DFT results

Task: estimate the PBEsol result for the (010) surface of In2Ga3AsSb4 (Imm2) (4.4 Å film).
Answer: electron affinity χ 4.23 eV